DFT-r2SCAN predicts that La₃Si₂O in C2/c has a Si-site V_zz of 2.55 ×10²¹ V/m², a Si-site field-gradient asymmetry parameter of 0.74, an O-site V_zz of 3.10 ×10²¹ V/m², an O-site field-gradient asymmetry parameter of 0.33, an O quadrupolar coupling constant C_Q (absolute value) of 1.92 MHz and a highest pure quadrupole resonance frequency of oxygen of 0.564 MHz.